{"formula": "2H-WSe2", "sg": "#194", "case": "Se vacancy defect neighboring a N dopant on a Se site, 2H, lattice fixed at experiment, q = -1, C1", "xc": "DFT (r2SCAN)", "remark": "the ground state's spin is unsure", "⟨d(N–W)⟩ over 3 W neighbors of the defect N [Å]": 2.011, "net spin magnetic moment [Bohr magnetons]": 0}